Simulation summary

Formula, Symmetry, System, Theory, Remark, Result
baddeleyite-type HfO2, -, "vacant O site neighboring Mg on the Hf site, O site type: 4 × Hf at mean 2.20 Å, spin polarization 1 μB at q = -1 and 0 μB at q = -2, metastable minimum used for q = -1", HSE06 hybrid DFT, "such barriers missed their lab check, and real ones can be far lower", "height of the crossing point above the initial-state minimum in the configuration coordinate diagram, electron capture at q = -1 0.04 eV; non-radiative electron-capture barrier by Marcus theory, starting from charge state -1 0.04 eV"
Ge4Se3S, P-1, "interstitial Na, an ordered alloy", HSE06 hybrid DFT, this charge state isn't settled, minimum Na–S interatomic distance in charge state -1 2.65 Å
bare Au(111), -, "ordered monolayer of the carboxylic acid C7H6O2 (R-COOH → RCOO* + ½ H2, R = phenyl), 4.58 molecules per nm², 2 per cell", rev-vdW-DF2, not checked against measurements; without the herringbone reconstruction, reaction energy per molecule relative to the uncoated surface and gas-phase molecules (negative = favorable) -0.11 eV; SAM formation energy per area vs the unfunctionalized surface and gas-phase precursor (favorable when negative) -0.5 eV/nm²; substrate work function before coating 5.48 eV
cubic RhAl intermetallic, Pm-3m, "W on the Al site, element-rich limits at μi = μi(pure element) or where a vacancy formation energy reaches zero, other compounds neglected", RPBE on r²SCAN geometries, not checked against measurements, "defect formation energy of dissolved W, Rh-rich chemical potentials, bulk W reference 1.69 eV; defect formation energy of dissolved W, Al-rich chemical potentials, bulk W reference 3.27 eV"
Rh(hfac)(CO)2 adsorbed on Rh(111) precovered with 10.2 Si per nm², -, "1.57 nm² cell, hfac: hexafluoroacetylacetonate", optB88-vdW//rev-vdW-DF2, the same calculation in rev-vdW-DF2 missed its lab check on clean surfaces; the surface itself rearranges; it binds differently on the clean surface, change in adsorption energy relative to the clean surface (positive = weaker binding) 0.26 eV
reaction Hf(CH3)2Cp2* → Hf(cyclo[CCHCHCHCH])(CH3)2(Cp)* + H* on Si-terminated HfSi(210) (axes b < c < a), -, -, r²SCAN+rVV10//rev-vdW-DF2, the same calculation in rev-vdW-DF2 missed its lab check, "activation energy from the adsorbed reactant 1.05 eV; Ea,app (from the gas-phase reactant) -0.35 eV"
a Ge dangling bond (backed by two Ge and one O) with added SH near the interface of Al2O3 on Ge(001), -, "0.8 Å into the Ge from interface 1, the upper (001) face of Ge against Al2O3", HSE06 hybrid DFT, one site in one model, net spin polarization N↑ − N↓ in charge state 0 0.00 Bohr magnetons
wurtzite GaN, P63mc, "vacant Ga site neighboring S on the N site, charge -1, C1 but nearly Cs symmetry, local vibrational mode: the highest of 4, in a phonon gap", HSE06 at r²SCAN's lattice, "its lab check passed, but had no case like this", harmonic wavenumber 400 cm^-1
a-SiO2 with 4.1 surface OH sites per nm², -, "band of the C-C stretch of CH3 bonded to C (mixed with the N-C stretch of CH2 bonded to C and N; rock of CH3 bonded to C; the lower in wavenumber of 2 such; one mode per cell) at the reacting site before the step O-H* + O-Hf(NEtMe)3* → (O)2Hf(NEtMe)2* + HNEtMe (earlier: Hf(NEtMe)4 binds at O-H and loses NEtMe as HNEtMe), cell area 1.5 nm²", r²SCAN+rVV10, "such values missed their lab check in r2SCAN+rVV10; one small patch, and a learned potential made the glass", harmonic wavenumber 892 cm^-1; ω_harm (D in place of H) 740 cm^-1
non-crystalline In-Ga oxide of metal composition In:Ga = 2:1, -, "O atom (bonded to 1 In and 2 Ga; 3.32 Å from the defect) at interstitial H (charge -1; as H on metal; nearest metals Ga at 1.6 Å, In at 2.5 Å, In at 2.8 Å, In at 3.0 Å and Ga at 3.2 Å)", r2SCAN meta-GGA, such values missed their lab check; a learned potential made the glass; usually not the lowest form at this charge, ¹⁷O QCC (C_Q) 5.21 MHz; η (EFG) 0.41
adsorbate-free Ni(111) surface, -, "ordered monolayer of the thiol C11H25NS (R-SH → RS* + ½ H2, R = 11-aminoundecyl), molecular coverage 3.85 nm⁻², 1 per periodic cell", optB88-vdW on rev-vdW-DF2 geometries, not checked against measurements, reaction energy per molecule relative to the uncoated surface and gas-phase molecules (negative = favorable) -2.91 eV
wurtzite ZnO with Ca on 8.33% of the cation sites, -, "(0001) film at +1% biaxial strain, one quasi-random Zn44Ca4O48 cell, uniform polarization reversal through the layered hexagonal structure", DFT-LDA, the same calculation in r2SCAN+rVV10 missed its lab check; real films switch at far lower fields, "forward intrinsic coercive field (maximum-slope estimate from the switching path) 23.1 MV/cm; backward-switching intrinsic Ec, from the steepest gradient of the energy–polarization path 23.1 MV/cm"
reaction HCl* → Cl* + H* on Si-terminated MnP-type RhSi(011) (axes b < a < c) precovered with 8.8 Cl per nm², -, surface cell area 1.58 nm², RPBE//rev-vdW-DF2, "the saddle has no imaginary mode on a rigid slab; the reactant is unbound in this method, so this means little", activation energy from the adsorbed reactant 0.55 eV
alpha-Al2O3, R-3c, "Hg on Al's site, charge +1, spin 1, about C3 symmetry, nucleus: O with 3 Al at 1.87 to 2.03 Å and 1 Hg at 2.17 Å, 2.17 Å from the atom with the most spin, mean of 3 alike", DD-PBE0 on HSE06 geometries, -, Fermi contact hyperfine coupling a_iso of ¹⁷O -24.6 MHz; electron–nuclear dipolar coupling constant T for ¹⁷O (A∥ = A_iso + 2T) -23.6 MHz; ¹⁷O quadrupole coupling constant -5.06 MHz; local spin population from Voronoi analysis 0.264 electrons
Si0.5Ge0.5(100)-(2×1):Cl (one Cl per dimer atom), -, "etch step H(g) → H (on the site's neighbour Si), with the surface's Si-Si parted (the first reaction of H• near the Ge-Si back bond of (*Ge)(*Si)(*SiCl)GeCl), near the site: one Si that starts bonded to Si at 2.35, Si at 2.37, Si at 2.38 and Ge at 2.41 Å, 1.22 nm² cell", transition-state theory on rev-vdW-DF2//r²SCAN+rVV10, r2SCAN+rVV10 missed its lab check on barriers; another bond may react more easily; one random arrangement of the alloy; semilocal DFT tends to lower or remove radicals' barriers; the saddle may be that of another motion, log base 10 of the number of barrier crossings per second per open site from the gas at 25 °C and 1 Torr 5.6; log base 10 of the number of barrier crossings per second per open site from the gas at 250 °C and 1 Torr 5.5; log base 10 of the number of barrier crossings per second per open site from the gas at 600 °C and 1 Torr 5.4
cubic Al3Sc intermetallic, Pm-3m, "vacancy-assisted Os migration, Al-site substitutional–vacancy pair, vacancy also on the Al site", RPBE on r²SCAN geometries, not checked against measurements, "Eb(solute–vacancy), with Eb > 0 for attraction 0.03 eV"
Ir atom inserted into amorphous ZrO2, -, "charge state 0, averaged over cells", r2SCAN meta-GGA, a learned potential made the glass, Bader atomic charge of Ir at the TS of the hop 0.09 e; transition-state total magnetic moment for migration 1 Bohr magnetons; dNN(Ir) at the migration transition state 1.98 Å; E_strain of the glass (transition state of migration) 2.23 eV
pristine anatase TiO2(101), -, "surface Ti atom (bonded to 5 O, and to F of the adsorbate; 0.5 Å below the adsorbate-free surface's top heavy atom; one of 2 alike) beside reacted NF3 (split into NO (with O from the slab, with no bond to the surface) and 3 × F (on Ti)), θ = 0.86 nm⁻²", r²SCAN+rVV10, other products may be lower, minimum bond distance r_min(Ti–O) 1.82 Å; d_max(Ti–O) 2.11 Å; Ti–F bond length to the adsorbate 1.81 Å
zinc-blende GaP, -, "Sn on the P site, N↑ − N↓ equivalent to 1 μB at q = 0 and 0 μB at q = -1", HISS, such values missed their lab check, emission linewidth at 0 K for electron capture by the 0 charge state 0.22 eV; emission bandwidth at 0 K for hole capture by a center of charge -1 0.17 eV
NbP, I41md, "free-standing 0.67 nm thick (100) film, 4 atomic layers, with 2.6 O atoms/nm² adsorbed in an ordered layer on the top face", r2SCAN meta-GGA, "magnetic here, unlike the bulk, perhaps spuriously; functionals differ widely on its moments", DOS at EF per conductor atom 0.417 states/(eV atom)
gaseous Y(NCO)3, -, name: tris(isocyanato)yttrium, binary-encounter-Bethe (BEB) theory on G0W0 levels//ωB97X-D3(BJ), not checked against measurements, Maxwellian electron-impact ionization rate coefficient at Te = 2 eV 2.7e-16 m³/s; Maxwellian electron-impact ionization rate coefficient at Te = 3 eV 2.5e-15 m³/s; Maxwellian electron-impact ionization rate coefficient at Te = 5 eV 1.9e-14 m³/s; Maxwellian electron-impact ionization rate coefficient at Te = 10 eV 1.1e-13 m³/s
hexagonal Ru, P63/mmc, "random substitution of ruthenium by magnesium, c = 12.0/100 per lattice site", DFT (PBEsol), -, density of states at the Fermi level 0.87 states/(eV atom)
"Sc-V co-doped Pbcn Hf0.5Zr0.5O2 (9.38 cat.% Sc, 9.38 cat.% V)", -, "stress-free, Hf13Zr13Sc3V3O64 SQS supercell, one configuration", HSE06 on r²SCAN+rVV10 geometries, not checked against measurements, "ΔE_HOMO relative to the polar Pca2_1 phase, aligned at the anions -0.24 eV; CBM position referenced to the CBM of the polar Pca21 phase, using anion alignment 0.35 eV"
the reaction 2 WOCl4(g) + 3/2 Si2H6(g) → W(s) + WO2Cl2(g) + 3 SiCl2(g) + 9/2 H2(g), -, -, ωB97M(2) with measured sublimation enthalpies, the same calculation in ωB97M-V missed its lab check, "change in enthalpy on reaction, ΔH, at 298 K 0.79 eV"
the transition state of the gas-phase abstraction Rh(EtCp)(cod) + OH → Rh(cyclo[C(CHCH3)CHCHCHCH])(cod) + H2O, -, "doublet path; cod: 1,5-cyclooctadiene", ωB97X-D3(BJ), -, bond-breaking C···H distance 1.34 Å; C–H Mayer BO (bond being broken) 0.54; distance between the O and H atoms of the bond being made 1.27 Å; MBO of the forming O–H bond 0.43
non-crystalline Ga-Zn oxide of metal composition Ga:Zn = 1:1, -, "O atom (bonded to 1 Ga and 3 Zn at 1.88 to 2.14 Å), quenched sample no. 7, free of defects", LAK on r²SCAN geometries, "such values missed their lab check; a learned potential made the glass; the sign means little, as η is near 1", ¹⁷O QCC (C_Q) -1.64 MHz
2H-WSe2, -, "Mo on the W site neighboring Cl on the Se site, 2H polytype, at the measured lattice, charge +1, Cs symmetry, local vibrational mode: the only one", HSE06 hybrid DFT, -, harmonic wavenumber 343 cm^-1
gaseous C8H20Sb2 (SMILES C[CH2][Sb]([CH2]C)[Sb]([CH2]C)[CH2]C), -, "from the crystal with space group P21/c, 4 formula units per primitive cell", rev-vdW-DF2, "the crystal's bond lengths may be wrong, to judge by measurements", dipole moment magnitude 0.54 D; lowest harmonic frequency ω_min 31 cm^-1; mean Sb-Sb bond length 2.871 Å; average antimony–carbon bond length 2.212 Å
diamond-cubic Ge, -, "Bi on a lattice site neighboring As on a lattice site, ground-state structure at each charge state q", HSE06 hybrid DFT, the pair may not be bound, "lowest of the three principal elastic dipole components, charge +2, Fermi level pinned to the VBM (positive = lattice dilation) 8.9 eV; median eigenvalue of Pij for q = +2 and EF = Ev (positive = lattice expansion) 9.5 eV; highest principal component of the elastic dipole tensor, P_max (charge state +2, Fermi level at the valence band maximum, positive for expansion of the host) 9.5 eV"
Nb2N, P-31m, "dissolved Na, rich limits set by the pure elements or spontaneous vacancies, ignoring other compounds", optB86b-vdW on r²SCAN geometries, the same calculation in r2SCAN missed its lab check, "Q (V_Nb mechanism, equilibrium, Nb-rich, from the most stable site) 6.28 eV; equilibrium activation energy for diffusion by the Nb vacancy mechanism, relative to its most stable site (N-rich limit) 4.71 eV"
non-crystalline Ga-Zn oxide of metal composition Ga:Zn = 5:1, -, "Ga atom (bonded to 5 O; to 4 O without the defect; 3.15 Å from the defect) at an O vacancy holding one H (charge +1; as H on metal; the missing O was bonded to 3 Ga; nearest metals Ga at 1.7 Å, Ga at 2.7 Å, Ga at 2.8 Å, Ga at 3.1 Å and Ga at 3.4 Å)", r2SCAN meta-GGA, "not checked against measurements; a learned potential made the glass; without the cell's charged background, about 0.2 eV higher per unit of positive charge; with the core hole its sign may differ", initial-state Ga 1s core-level shift (CLS) from the mean Ga binding energy in the defect-free film -0.14 eV; initial-state chemical shift of the Ga 1s XPS binding energy from the same atom's defect-free value 0.05 eV
amorphous In-Ga-Zn-O (In:Ga:Zn = 1:4:1), -, "Zn atom (neighbours O at 1.93, 1.99, 2.14 and 2.32 Å; H at 1.65 Å; nearest metal Zn at 2.65 Å; 1.65 Å from the defect) at interstitial H (charge -1; as H on metal; nearest metals Zn at 1.7 Å, Zn at 1.7 Å, Ga at 2.6 Å, Ga at 3.1 Å and In at 3.3 Å)", r²SCAN ΔSCF, "not checked against measurements; a learned potential made the glass; usually not the lowest form at this charge; without the cell's charged background, about 0.2 eV higher per unit of positive charge", Zn 2p XPS binding energy shift vs. the mean over Zn atoms in the defect-free film -0.07 eV